DFT results

r²SCAN+rVV10 predicts that the (110) surface of Ta3Cr3N (Fd-3m) has a surface energy γ of 3.18 J m⁻².
r²SCAN predicts that the (111) surface of Mn2CoB2 (Cmmm) has a surface energy γ of 2.53 J m⁻².
r²SCAN predicts that a Bi15GaO24(10-1) slab (P1, triclinic) has a surface energy γ of 0.22 J m⁻².
r²SCAN gives the (100) surface of Ag4Bi2O5 (Pnna) a surface energy γ of 0.46 J m⁻².
r²SCAN+rVV10 predicts that the (20-23) surface of SrIn2 (P63/mmc) has a surface energy γ of 0.91 J m⁻².
r²SCAN predicts that a Sc4Rh2In5(10-1) slab (P2/m, monoclinic) has a surface energy γ of 1.04 J m⁻².
r²SCAN predicts that a La9Al5S21(11-20) slab (P6_3, hexagonal) has a surface energy γ of 0.74 J m⁻².
r²SCAN predicts that a ScHfN2(10-14) slab (R-3m, rhombohedral) has a surface energy γ of 1.55 J m⁻².
r²SCAN predicts that a Rb3InO3(001) slab (P2_1/c, monoclinic) has a surface energy γ of 0.34 J m⁻².
r²SCAN gives the (001) surface of Cd2SiTe4 (I-4) a surface energy γ of 0.35 J m⁻².
r²SCAN predicts that a Cd2ZnTe3(22-1) slab (Cc, monoclinic) has a surface energy γ of 0.37 J m⁻².
r²SCAN gives an Y2NiAlGe5(115) slab (Amm2, orthorhombic) (spin-unpolarized) a surface energy γ of 1.19 J m⁻².